In1 Sb1 Te3 in P-1, Pb_In, 1-in-6 replacement by DFT-LDA (remark: doubtful) => DOS within ~0.4 eV of E_F 0.308 states/eV per atom
Mg1 Sb2 Sn1 in R3m by r2SCAN meta-GGA => DOS within ~0.4 eV of E_F 0.158 states/eV per atom